Relaxed structures from a DFT study of a neutral Te atom on Si's site in clean Si(001)-2×1, strained by −3.0% in its plane

They can include metastable forms and reference structures, such as a clean host or a free molecule. Learned potentials proposed many of the starting structures, and made any amorphous part.

A slab (H32Si223Te), relaxed in r2SCAN+rVV10 with the first 64 atoms held:
256
Lattice="14.9135 0 0 0 14.9135 0 0 0 32.5" pbc="T T F"
H 1.111 1.864 6
H 2.618 1.864 6
H 4.839 1.864 6
H 6.346 1.864 6
H 8.568 1.864 6
H 10.074 1.864 6
H 12.296 1.864 6
H 13.803 1.864 6
H 1.111 5.593 6
H 2.618 5.593 6
H 4.839 5.593 6
H 6.346 5.593 6
H 8.568 5.593 6
H 10.074 5.593 6
H 12.296 5.593 6
H 13.803 5.593 6
H 1.111 9.321 6
H 2.618 9.321 6
H 4.839 9.321 6
H 6.346 9.321 6
H 8.568 9.321 6
H 10.074 9.321 6
H 12.296 9.321 6
H 13.803 9.321 6
H 1.111 13.049 6
H 2.618 13.049 6
H 4.839 13.049 6
H 6.346 13.049 6
H 8.568 13.049 6
H 10.074 13.049 6
H 12.296 13.049 6
H 13.803 13.049 6
Si 0 1.864 6.993
Si 3.728 1.864 6.993
Si 7.457 1.864 6.993
Si 11.185 1.864 6.993
Si 0 5.593 6.993
Si 3.728 5.593 6.993
Si 7.457 5.593 6.993
Si 11.185 5.593 6.993
Si 0 9.321 6.993
Si 3.728 9.321 6.993
Si 7.457 9.321 6.993
Si 11.185 9.321 6.993
Si 0 13.049 6.993
Si 3.728 13.049 6.993
Si 7.457 13.049 6.993
Si 11.185 13.049 6.993
Si 0 0 8.38
Si 3.728 0 8.38
Si 7.457 0 8.38
Si 11.185 0 8.38
Si 0 3.728 8.38
Si 3.728 3.728 8.38
Si 7.457 3.728 8.38
Si 11.185 3.728 8.38
Si 0 7.457 8.38
Si 3.728 7.457 8.38
Si 7.457 7.457 8.38
Si 11.185 7.457 8.38
Si 0 11.185 8.38
Si 3.728 11.185 8.38
Si 7.457 11.185 8.38
Si 11.185 11.185 8.38
Si 1.864 0 9.764
Si 5.593 0 9.772
Si 9.321 0 9.764
Si 13.049 0 9.771
Si 1.864 3.728 9.764
Si 5.592 3.728 9.772
Si 9.321 3.728 9.764
Si 13.049 3.728 9.772
Si 1.865 7.457 9.764
Si 5.593 7.457 9.772
Si 9.321 7.457 9.764
Si 13.049 7.457 9.771
Si 1.864 11.185 9.764
Si 5.592 11.185 9.772
Si 9.321 11.185 9.764
Si 13.049 11.185 9.772
Si 1.865 1.863 11.149
Si 9.321 1.864 11.15
Si 1.865 5.592 11.149
Si 9.321 5.593 11.149
Si 1.865 9.321 11.149
Si 9.321 9.321 11.149
Si 9.321 13.05 11.15
Si 1.865 13.05 11.149
Si 5.592 1.864 11.163
Si 13.049 1.864 11.163
Si 5.592 5.593 11.163
Si 13.049 5.593 11.163
Si 5.592 9.321 11.163
Si 13.049 9.321 11.163
Si 5.592 13.049 11.163
Si 13.049 13.05 11.163
Si 0.008 1.863 12.545
Si 3.721 1.863 12.546
Si 7.465 1.864 12.545
Si 11.177 1.864 12.546
Si 0.008 5.592 12.544
Si 3.72 5.593 12.546
Si 7.465 5.592 12.545
Si 11.177 5.593 12.545
Si 0.008 9.321 12.544
Si 3.72 9.321 12.546
Si 7.464 9.321 12.545
Si 11.177 9.321 12.545
Si 0.008 13.05 12.545
Si 7.465 13.049 12.545
Si 3.72 13.051 12.546
Si 11.177 13.05 12.546
Si 0.01 0 13.935
Si 3.713 0 13.938
Si 7.466 0 13.935
Si 11.168 0 13.937
Si 0.018 3.728 13.933
Si 3.718 3.728 13.934
Si 7.474 3.728 13.934
Si 11.175 3.729 13.934
Si 0.01 7.456 13.933
Si 3.71 7.457 13.936
Si 7.465 7.456 13.934
Si 11.167 7.457 13.935
Si 0.018 11.185 13.933
Si 3.718 11.187 13.934
Si 7.474 11.185 13.934
Si 11.175 11.186 13.934
Si 5.591 0 15.303
Si 13.046 0 15.299
Si 5.596 3.726 15.296
Si 9.326 3.728 15.35
Si 13.055 3.727 15.296
Si 5.588 7.457 15.298
Si 9.314 7.457 15.35
Si 13.045 7.457 15.295
Si 5.596 11.187 15.296
Si 9.326 11.185 15.35
Si 13.055 11.186 15.296
Si 1.86 0 15.351
Si 9.315 0 15.352
Si 1.868 3.729 15.35
Si 1.858 7.457 15.351
Si 1.868 11.185 15.35
Si 5.596 1.866 16.682
Si 13.05 1.865 16.678
Si 5.59 5.59 16.674
Si 9.319 5.592 16.749
Si 13.051 5.592 16.673
Si 5.59 9.324 16.675
Si 9.319 9.321 16.749
Si 13.051 9.322 16.673
Si 1.864 13.049 16.75
Si 5.596 13.048 16.681
Si 13.05 13.049 16.678
Si 1.864 1.865 16.75
Si 9.321 1.865 16.751
Si 1.862 5.593 16.751
Si 1.862 9.321 16.751
Si 9.321 13.049 16.751
Si 3.765 1.864 18.103
Si 7.424 1.87 18.11
Si 11.222 1.862 18.103
Si 14.877 1.867 18.104
Si 3.764 5.594 18.102
Si 7.416 5.586 18.1
Si 11.223 5.591 18.097
Si 14.874 5.591 18.104
Si 3.763 9.319 18.102
Si 7.416 9.328 18.1
Si 11.223 9.321 18.097
Si 14.874 9.324 18.104
Si 3.765 13.05 18.102
Si 7.424 13.044 18.11
Si 14.877 13.047 18.104
Si 11.222 13.05 18.103
Si 3.807 0 19.493
Si 7.426 0 19.492
Si 11.268 -0.001 19.495
Si 14.878 0 19.49
Si 3.763 3.73 19.489
Si 7.386 3.733 19.507
Si 11.221 3.727 19.488
Si 14.832 3.729 19.498
Si 3.805 7.456 19.496
Si 7.407 7.457 19.476
Si 11.271 7.456 19.483
Si 14.875 7.457 19.49
Si 3.764 11.184 19.489
Si 7.386 11.181 19.507
Si 11.221 11.185 19.487
Si 14.832 11.186 19.498
Si 9.338 7.455 20.733
Si 1.886 0.001 20.769
Si 9.349 -0.001 20.773
Si 1.842 3.731 20.771
Si 9.31 3.737 20.786
Si 1.883 7.458 20.771
Si 1.843 11.186 20.771
Si 9.31 11.174 20.785
Si 5.621 0.001 20.982
Si 13.081 0 20.99
Si 5.562 3.728 20.989
Si 13.015 3.728 20.988
Si 5.619 7.457 20.988
Si 13.076 7.457 20.988
Si 5.562 11.185 20.989
Si 13.015 11.186 20.988
Si 1.862 1.865 22.137
Si 9.325 1.864 22.144
Si 1.859 5.595 22.143
Si 9.328 5.622 22.127
Si 1.86 9.322 22.141
Si 9.327 9.289 22.126
Si 9.325 13.047 22.143
Si 1.861 13.051 22.139
Si 5.585 1.861 22.41
Si 13.043 1.864 22.415
Si 5.58 5.594 22.418
Si 13.035 5.592 22.412
Si 5.58 9.32 22.417
Si 13.034 9.322 22.411
Si 13.043 13.05 22.416
Si 5.585 13.053 22.41
Si 7.58 5.444 23.634
Si 7.58 9.47 23.634
Si 3.63 1.746 23.701
Si 11.091 1.746 23.714
Si 0.09 1.979 23.698
Si 7.543 1.971 23.691
Si 0.081 5.47 23.698
Si 3.627 5.714 23.71
Si 11.073 5.729 23.696
Si 3.627 9.202 23.708
Si 11.072 9.188 23.694
Si 0.082 9.438 23.696
Si 0.089 12.929 23.7
Si 7.544 12.942 23.69
Si 3.631 13.17 23.702
Si 11.091 13.171 23.715
Si 2.728 3.728 24.447
Si 10.178 3.733 24.427
Si 0.977 7.454 24.447
Si 2.729 11.188 24.447
Si 10.177 11.184 24.427
Si 0.992 14.911 24.445
Si 8.452 0 24.452
Si 3.191 0.002 25.239
Si 10.649 0.002 25.248
Si 0.527 3.725 25.235
Si 7.976 3.731 25.2
Si 3.176 7.458 25.244
Te 7.979 7.457 25.201
Si 0.528 11.182 25.235
Si 7.975 11.183 25.2
Si 10.726 7.459 25.298

A slab (H32Si223Te), relaxed in r2SCAN+rVV10 with the first 64 atoms held:
256
Lattice="14.9135 0 0 0 14.9135 0 0 0 32.5" pbc="T T F"
H 1.111 1.864 6
H 2.618 1.864 6
H 4.839 1.864 6
H 6.346 1.864 6
H 8.568 1.864 6
H 10.074 1.864 6
H 12.296 1.864 6
H 13.803 1.864 6
H 1.111 5.593 6
H 2.618 5.593 6
H 4.839 5.593 6
H 6.346 5.593 6
H 8.568 5.593 6
H 10.074 5.593 6
H 12.296 5.593 6
H 13.803 5.593 6
H 1.111 9.321 6
H 2.618 9.321 6
H 4.839 9.321 6
H 6.346 9.321 6
H 8.568 9.321 6
H 10.074 9.321 6
H 12.296 9.321 6
H 13.803 9.321 6
H 1.111 13.049 6
H 2.618 13.049 6
H 4.839 13.049 6
H 6.346 13.049 6
H 8.568 13.049 6
H 10.074 13.049 6
H 12.296 13.049 6
H 13.803 13.049 6
Si 0 1.864 6.993
Si 3.728 1.864 6.993
Si 7.457 1.864 6.993
Si 11.185 1.864 6.993
Si 0 5.593 6.993
Si 3.728 5.593 6.993
Si 7.457 5.593 6.993
Si 11.185 5.593 6.993
Si 0 9.321 6.993
Si 3.728 9.321 6.993
Si 7.457 9.321 6.993
Si 11.185 9.321 6.993
Si 0 13.049 6.993
Si 3.728 13.049 6.993
Si 7.457 13.049 6.993
Si 11.185 13.049 6.993
Si 0 0 8.38
Si 3.728 0 8.38
Si 7.457 0 8.38
Si 11.185 0 8.38
Si 0 3.728 8.38
Si 3.728 3.728 8.38
Si 7.457 3.728 8.38
Si 11.185 3.728 8.38
Si 0 7.457 8.38
Si 3.728 7.457 8.38
Si 7.457 7.457 8.38
Si 11.185 7.457 8.38
Si 0 11.185 8.38
Si 3.728 11.185 8.38
Si 7.457 11.185 8.38
Si 11.185 11.185 8.38
Si 1.864 0 9.763
Si 5.592 0 9.771
Si 9.321 0 9.764
Si 13.049 0 9.771
Si 1.864 3.728 9.764
Si 5.593 3.728 9.772
Si 9.321 3.728 9.764
Si 13.05 3.728 9.772
Si 1.864 7.457 9.764
Si 5.592 7.457 9.772
Si 9.321 7.457 9.764
Si 13.049 7.457 9.772
Si 1.864 11.186 9.764
Si 5.593 11.185 9.772
Si 9.321 11.185 9.764
Si 13.05 11.185 9.772
Si 1.864 1.863 11.149
Si 9.321 1.864 11.149
Si 1.864 5.593 11.149
Si 9.321 5.592 11.149
Si 1.864 9.321 11.149
Si 9.321 9.321 11.149
Si 9.321 13.05 11.149
Si 1.864 13.051 11.149
Si 5.593 1.864 11.163
Si 13.049 1.864 11.163
Si 5.593 5.592 11.163
Si 13.05 5.592 11.163
Si 5.593 9.321 11.163
Si 13.05 9.321 11.164
Si 5.592 13.05 11.163
Si 13.049 13.05 11.163
Si 0.009 1.861 12.544
Si 3.72 1.863 12.545
Si 7.465 1.863 12.545
Si 11.177 1.864 12.546
Si 0.008 5.593 12.546
Si 3.72 5.592 12.545
Si 7.465 5.592 12.545
Si 11.177 5.592 12.546
Si 0.009 9.321 12.546
Si 3.72 9.322 12.545
Si 7.465 9.321 12.545
Si 11.177 9.322 12.546
Si 0.008 13.052 12.544
Si 3.72 13.051 12.545
Si 7.465 13.05 12.545
Si 11.177 13.05 12.546
Si 0.015 0 13.938
Si 3.718 0 13.937
Si 7.474 0 13.937
Si 11.175 0 13.937
Si 0.012 3.725 13.931
Si 3.709 3.727 13.933
Si 7.467 3.727 13.934
Si 11.168 3.728 13.935
Si 0.018 7.456 13.936
Si 3.718 7.457 13.934
Si 7.476 7.456 13.934
Si 11.177 7.457 13.934
Si 0.012 11.188 13.932
Si 3.709 11.187 13.933
Si 7.467 11.186 13.934
Si 11.168 11.187 13.935
Si 5.597 0 15.301
Si 13.051 0 15.303
Si 5.587 3.725 15.294
Si 13.048 3.724 15.294
Si 5.597 7.457 15.295
Si 13.054 7.457 15.3
Si 5.587 11.189 15.294
Si 13.048 11.189 15.294
Si 1.868 0 15.352
Si 9.325 0 15.354
Si 1.859 3.727 15.351
Si 9.316 3.727 15.35
Si 1.87 7.457 15.352
Si 9.327 7.457 15.35
Si 1.859 11.187 15.351
Si 9.316 11.187 15.35
Si 5.592 1.865 16.68
Si 13.046 1.866 16.681
Si 5.592 5.59 16.671
Si 9.326 5.591 16.748
Si 13.055 5.586 16.672
Si 5.592 9.324 16.67
Si 9.326 9.322 16.748
Si 13.055 9.327 16.672
Si 5.592 13.049 16.68
Si 13.046 13.048 16.681
Si 1.862 1.863 16.753
Si 9.319 1.865 16.753
Si 1.863 5.591 16.75
Si 1.863 9.323 16.75
Si 1.861 13.05 16.753
Si 9.319 13.049 16.753
Si 3.764 1.863 18.104
Si 7.418 1.865 18.108
Si 11.218 1.868 18.109
Si 14.874 1.864 18.107
Si 3.767 5.587 18.1
Si 7.419 5.588 18.094
Si 11.231 5.58 18.096
Si 14.878 5.594 18.105
Si 3.767 9.326 18.099
Si 7.419 9.327 18.094
Si 11.231 9.332 18.097
Si 14.878 9.32 18.105
Si 7.418 13.05 18.108
Si 11.218 13.044 18.109
Si 14.874 13.05 18.107
Si 3.764 13.05 18.105
Si 3.763 0 19.496
Si 7.372 0.001 19.498
Si 11.215 0 19.491
Si 14.83 0 19.499
Si 3.806 3.726 19.495
Si 7.429 3.732 19.495
Si 11.26 3.728 19.508
Si 14.871 3.729 19.494
Si 3.759 7.457 19.48
Si 7.376 7.457 19.471
Si 11.254 7.456 19.46
Si 14.834 7.457 19.498
Si 3.806 11.187 19.495
Si 7.429 11.183 19.495
Si 11.26 11.185 19.509
Si 14.871 11.184 19.494
Si 9.318 7.457 20.702
Si 1.839 0 20.774
Si 9.293 0 20.772
Si 1.883 3.728 20.769
Si 9.34 3.737 20.796
Si 1.845 7.457 20.771
Si 1.883 11.185 20.769
Si 9.34 11.177 20.797
Si 5.561 0 20.998
Si 13.014 -0.001 20.991
Si 5.625 3.721 20.984
Si 13.076 3.735 20.999
Si 5.565 7.456 20.967
Si 13.026 7.456 20.995
Si 5.625 11.193 20.985
Si 13.076 11.178 21
Si 1.862 1.866 22.141
Si 1.864 5.591 22.139
Si 9.404 5.641 22.106
Si 1.864 9.323 22.14
Si 9.403 9.273 22.107
Si 1.862 13.047 22.14
Si 9.316 1.86 22.151
Si 9.316 13.055 22.152
Si 5.596 1.866 22.426
Si 13.047 1.863 22.416
Si 5.561 5.599 22.395
Si 13.026 5.594 22.429
Si 5.56 9.314 22.395
Si 13.026 9.318 22.43
Si 5.596 13.048 22.426
Si 13.048 13.05 22.416
Si 7.588 5.583 23.563
Si 7.587 9.329 23.563
Si 0.091 1.745 23.705
Si 7.55 1.727 23.724
Si 3.632 1.986 23.704
Si 11.091 1.972 23.707
Si 3.626 5.473 23.711
Si 11.07 5.636 23.726
Si 0.086 5.71 23.693
Si 0.086 9.201 23.695
Si 11.07 9.278 23.726
Si 3.627 9.443 23.713
Si 3.632 12.93 23.703
Si 11.091 12.942 23.708
Si 0.092 13.164 23.704
Si 7.55 13.185 23.724
Si 2.732 0.001 24.448
Si 0.99 3.731 24.447
Si 0.991 11.179 24.448
Si 10.18 0 24.468
Si 8.524 3.67 24.467
Si 2.723 7.458 24.452
Si 8.52 11.241 24.468
Si 3.19 3.725 25.246
Si 10.713 3.78 25.168
Si 0.523 7.455 25.232
Te 8.13 7.456 25.25
Si 10.877 7.457 25.227
Si 10.71 11.133 25.167
Si 3.191 11.191 25.247
Si 0.534 14.912 25.238
Si 7.979 0 25.274

A slab (H32Si223Te), relaxed in r2SCAN+rVV10 with the first 64 atoms held:
256
Lattice="14.9135 0 0 0 14.9135 0 0 0 32.5" pbc="T T F"
H 1.111 1.864 6
H 2.618 1.864 6
H 4.839 1.864 6
H 6.346 1.864 6
H 8.568 1.864 6
H 10.074 1.864 6
H 12.296 1.864 6
H 13.803 1.864 6
H 1.111 5.593 6
H 2.618 5.593 6
H 4.839 5.593 6
H 6.346 5.593 6
H 8.568 5.593 6
H 10.074 5.593 6
H 12.296 5.593 6
H 13.803 5.593 6
H 1.111 9.321 6
H 2.618 9.321 6
H 4.839 9.321 6
H 6.346 9.321 6
H 8.568 9.321 6
H 10.074 9.321 6
H 12.296 9.321 6
H 13.803 9.321 6
H 1.111 13.049 6
H 2.618 13.049 6
H 4.839 13.049 6
H 6.346 13.049 6
H 8.568 13.049 6
H 10.074 13.049 6
H 12.296 13.049 6
H 13.803 13.049 6
Si 0 1.864 6.993
Si 3.728 1.864 6.993
Si 7.457 1.864 6.993
Si 11.185 1.864 6.993
Si 0 5.593 6.993
Si 3.728 5.593 6.993
Si 7.457 5.593 6.993
Si 11.185 5.593 6.993
Si 0 9.321 6.993
Si 3.728 9.321 6.993
Si 7.457 9.321 6.993
Si 11.185 9.321 6.993
Si 0 13.049 6.993
Si 3.728 13.049 6.993
Si 7.457 13.049 6.993
Si 11.185 13.049 6.993
Si 0 0 8.38
Si 3.728 0 8.38
Si 7.457 0 8.38
Si 11.185 0 8.38
Si 0 3.728 8.38
Si 3.728 3.728 8.38
Si 7.457 3.728 8.38
Si 11.185 3.728 8.38
Si 0 7.457 8.38
Si 3.728 7.457 8.38
Si 7.457 7.457 8.38
Si 11.185 7.457 8.38
Si 0 11.185 8.38
Si 3.728 11.185 8.38
Si 7.457 11.185 8.38
Si 11.185 11.185 8.38
Si 1.864 0 9.764
Si 5.593 0 9.771
Si 9.321 0 9.764
Si 13.049 0 9.772
Si 1.864 3.728 9.765
Si 5.593 3.728 9.772
Si 9.321 3.728 9.765
Si 13.05 3.728 9.772
Si 1.864 7.457 9.764
Si 5.593 7.457 9.771
Si 9.321 7.457 9.764
Si 13.049 7.457 9.772
Si 1.864 11.185 9.764
Si 5.593 11.185 9.771
Si 9.321 11.185 9.764
Si 13.049 11.184 9.771
Si 1.863 1.864 11.15
Si 9.322 1.864 11.15
Si 1.864 5.593 11.149
Si 9.322 5.593 11.149
Si 1.863 9.322 11.15
Si 9.322 9.321 11.15
Si 1.863 13.049 11.149
Si 9.321 13.049 11.149
Si 5.593 1.864 11.163
Si 13.05 1.864 11.164
Si 5.593 5.593 11.162
Si 13.049 5.593 11.163
Si 5.593 9.321 11.163
Si 13.05 9.321 11.164
Si 5.593 13.049 11.163
Si 13.048 13.048 11.161
Si 0.008 1.863 12.547
Si 3.72 1.863 12.544
Si 7.465 1.862 12.546
Si 11.177 1.864 12.547
Si 0.008 5.594 12.545
Si 3.721 5.594 12.544
Si 7.465 5.593 12.544
Si 11.178 5.594 12.546
Si 0.008 9.321 12.547
Si 3.72 9.323 12.544
Si 7.466 9.322 12.545
Si 11.178 9.323 12.546
Si 0.005 13.049 12.543
Si 3.72 13.048 12.544
Si 7.465 13.048 12.544
Si 11.177 13.048 12.545
Si 0.01 3.729 13.934
Si 3.71 3.729 13.932
Si 7.468 3.728 13.933
Si 11.168 3.729 13.935
Si 0.016 7.457 13.937
Si 3.718 7.459 13.932
Si 7.477 7.457 13.934
Si 11.177 7.459 13.935
Si 0.011 11.187 13.934
Si 3.714 11.185 13.936
Si 7.469 11.186 13.936
Si 11.168 11.186 13.937
Si 0.012 14.91 13.935
Si 3.717 14.912 13.932
Si 7.475 14.911 13.935
Si 11.175 14.912 13.935
Si 13.049 -0.001 15.302
Si 1.861 3.729 15.349
Si 5.587 3.727 15.293
Si 13.046 3.732 15.298
Si 1.87 7.458 15.35
Si 5.597 7.462 15.294
Si 13.053 7.46 15.302
Si 1.861 11.188 15.349
Si 5.592 11.187 15.3
Si 13.047 11.188 15.299
Si 1.866 14.905 15.345
Si 5.595 14.907 15.295
Si 9.316 3.729 15.35
Si 9.328 7.46 15.351
Si 9.317 11.185 15.354
Si 9.326 14.908 15.352
Si 1.851 1.857 16.738
Si 5.588 1.86 16.668
Si 9.32 1.862 16.747
Si 13.043 1.868 16.677
Si 1.864 5.594 16.749
Si 5.589 5.595 16.667
Si 9.326 5.595 16.748
Si 13.046 5.594 16.681
Si 1.864 9.324 16.748
Si 5.601 9.322 16.679
Si 13.054 9.326 16.68
Si 5.597 13.049 16.684
Si 13.05 13.049 16.684
Si 9.327 9.322 16.755
Si 1.873 13.048 16.755
Si 9.324 13.047 16.757
Si 3.753 1.842 18.082
Si 7.415 1.85 18.093
Si 11.216 1.873 18.106
Si 14.87 1.864 18.1
Si 3.768 5.593 18.1
Si 7.417 5.6 18.089
Si 11.22 5.596 18.111
Si 14.877 5.601 18.103
Si 3.768 9.332 18.096
Si 7.428 9.325 18.11
Si 11.23 9.333 18.107
Si 14.882 9.324 18.106
Si 3.774 13.039 18.115
Si 7.423 13.045 18.112
Si 11.223 13.041 18.113
Si 14.884 13.05 18.102
Si 7.381 -0.001 19.501
Si 11.225 0.005 19.485
Si 14.839 0.001 19.492
Si 3.771 3.706 19.46
Si 7.412 3.726 19.459
Si 11.246 3.734 19.509
Si 14.852 3.732 19.483
Si 3.759 7.468 19.479
Si 7.388 7.452 19.492
Si 11.237 7.467 19.491
Si 14.834 7.461 19.498
Si 3.831 11.177 19.513
Si 7.442 11.186 19.509
Si 11.267 11.185 19.518
Si 14.89 11.189 19.494
Si 3.77 14.909 19.496
Si 9.307 0 20.768
Si 1.863 3.726 20.756
Si 9.305 3.731 20.78
Si 1.846 7.47 20.771
Si 9.309 7.506 20.767
Si 1.902 11.185 20.774
Si 9.352 11.173 20.812
Si 1.845 14.912 20.772
Si 5.6 3.663 20.926
Si 13.025 0 20.981
Si 13.063 3.749 20.999
Si 5.565 7.505 20.974
Si 13.031 7.469 21.001
Si 5.65 11.16 21.014
Si 13.096 11.182 20.995
Si 5.57 14.896 21
Si 1.854 1.87 22.131
Si 9.316 1.865 22.142
Si 1.844 5.592 22.117
Si 9.501 5.624 22.079
Si 1.882 13.05 22.145
Si 5.389 5.556 22.244
Si 1.888 9.327 22.154
Si 9.377 9.322 22.196
Si 9.339 13.064 22.151
Si 5.581 1.856 22.423
Si 13.053 1.868 22.397
Si 13.021 5.607 22.436
Si 13.048 9.331 22.431
Si 5.618 13.033 22.433
Si 13.064 13.055 22.408
Si 5.662 9.314 22.483
Si 0.087 1.744 23.702
Si 7.543 1.67 23.704
Si 3.617 1.985 23.696
Si 11.097 1.963 23.691
Si 3.586 5.461 23.707
Si 0.086 5.719 23.694
Si 0.103 9.199 23.701
Si 11.109 9.297 23.728
Si 3.667 9.444 23.71
Si 3.654 12.925 23.712
Si 11.121 12.923 23.709
Si 7.583 13.134 23.716
Si 0.106 13.16 23.699
Si 11.086 5.645 23.779
Te 7.529 5.712 23.779
Si 7.635 9.159 23.781
Si 0.985 3.732 24.44
Si 2.737 14.904 24.444
Si 8.682 3.5 24.488
Si 2.74 7.474 24.45
Si 1.004 11.177 24.454
Si 8.523 11.163 24.456
Si 10.205 14.89 24.459
Si 10.827 3.764 25.23
Si 0.541 7.453 25.239
Si 10.715 7.491 25.156
Si 10.719 11.137 25.178
Si 3.205 11.183 25.246
Si 0.539 14.909 25.233
Si 3.184 3.717 25.252
Si 8.004 14.872 25.264
Si 8.316 7.601 25.495
